Simulation summary

| Compound | Symmetry | System | Theory | Remark | Enthalpy of formation [eV per atom] |
|---|---|---|---|---|---|
| ordered Cd₀.₅Zn₀.₅Se | Pmc2₁ | - | DFT (PBEsol) | - | -0.6 |
| Hg₂CuIr | P4/mmm | - | LAK | doubtful: it includes the strain energy of another functional's geometry | 0.7 |
| MoW₂TaSe₈ | Pmm2 | - | optB88-vdW | doubtful: it includes the strain energy of another functional's geometry | -0.6 |
| InSc₃Y₄N₈ | P2/m | - | r2SCAN meta-GGA | doubtful: it includes the strain energy of another functional's geometry | -1.8 |
| GaYO₃ | R32 | R32 ordered phase, 57% dissimilar pairs | DFT (PBEsol) | - | -2.7 |
| TiSnSr₂O₆ | P4/mmm | - | DFT (PBEsol) | - | -2.8 |
| MnCdTe₂ | P3̄m1 | - | DFT (PBEsol) | - | -0.1 |
| CoMgO₂ | Pmmm | - | DFT-LDA | - | -1.9 |